HSE06, on the structure from r2SCAN+U predicts that SnCrAsO₆ in P3̄1c, no. 163 has a HSE06 electronic dielectric constant of 4.37.

DD-r2SCANH predicts that VLiK₂O₄ in C2/m, no. 12 has a calculated E_gap of 7.75 eV.

r2SCAN meta-GGA gives CuCd2GaTe4 in I-42m a formation energy from the elements of -0.43 eV atom⁻¹.

DFT (PBEsol) gives Ga₂CuRh in Cmme, no. 67 a ρel-ph (T = 300 K, lowest-resistivity direction) of 21.35 uOhm cm, a ratio of the largest to the smallest principal resistivity of 1.58, a ρph(77 K) from Ziman's resistivity formula of 4.15 uOhm cm, a phonon-limited TCR at 300 K of 0.363 % per K, an electron momentum relaxation time at 300 K (Drude model) of 37.8 fs and a plasma frequency (PBEsol) of 2.19 eV.

r2SCAN's bands with HSE06's correction to the gap (with spin-orbit coupling) gives sulvanite-type Cu3VTe4 in P-43m (temperature: 600, carriers: electrons, doping: 19) a calculated band gap with SOC of 1.01 eV.

r2SCAN+rVV10 predicts that BeHfSi in P6₃/mmc, no. 194 has a formation energy from the elements of -0.70 eV atom⁻¹.

r2SCAN meta-GGA gives Ta₂YN₄(131) surface in Cmcm, no. 63 a surface energy γ of 1.66 J m⁻².

r2SCANh gives α-beryllium sulfate a static k value of 4.2.

DFT (PBEsol) gives Zn₂Cu₆Ge in P1̄, no. 2 an incompressibility of 143 GPa.

r2SCANh, of the electrons alone, at long wavelengths gives LuCuS2 in P3m1 a linear birefringence of 0.045 and a n of 2.633.

r2SCAN, harmonic predicts that Ca₃SbCl₃ in Pm3̄m, no. 221 has a minimum optical phonon frequency at q = 0 (r2SCAN, imaginary given as negative) of 63 1/cm, an ω_max(Γ) (r2SCAN, no LO-TO splitting) of 260 1/cm, a lowest phonon frequency at cell-doubling wave vectors from r2SCAN (negative values denote imaginary modes) of 29 1/cm, a phonon ω_min (r2SCAN, negative if imaginary, else 0) of 0 1/cm, a phonon cutoff frequency from r2SCAN of 304 1/cm and a first moment of the normalized r2SCAN phonon density of states of 127 1/cm.

HSE06 hybrid DFT gives dolomite-type BaTi(BO3)2 in R-3 a net spin moment of 0.00 μB per atom.

r2SCAN+rVV10 predicts that Pb₇TeBr₁₂ in R3̄, no. 148 has a V/N of 38.0 Å³/atom.

r2SCAN, of the electrons alone, at long wavelengths predicts that Ti₂ErNaO₆ in Pmc2₁, no. 26 has a linear birefringence of 0.046 and a n of 2.300.

r2SCAN meta-GGA predicts that InPd₅P in P4/mmm, no. 123 has a logarithmic average phonon frequency ω_log in r2SCAN of 14.4 meV and an electron–phonon coupling constant times mean square phonon energy in r2SCAN of 50 meV².

r2SCAN meta-GGA gives the (111) surface of B2 MgAg in Pm-3m a surface energy γ of 1.08 J m⁻².